| Formula | System | Functional | Remark | Length of the shortest titanium–nitrogen bond [Å] | Longest Ti–N bond length [Å] | Titanium–chlorine bond distance to the adsorbate [Å] |
|---|---|---|---|---|---|---|
| bare TiN (100) substrate | surface Ti atom (bonded to 5 N, and to Cl of the adsorbate; 0.1 Å below the adsorbate-free surface's top heavy atom) beside intact adsorbed SiMe3Cl, adsorbed at an areal density of 0.86/nm² | r2SCAN+rVV10 | at best metastable, as a reacted form is lower | 2.04 | 2.13 | 2.80 |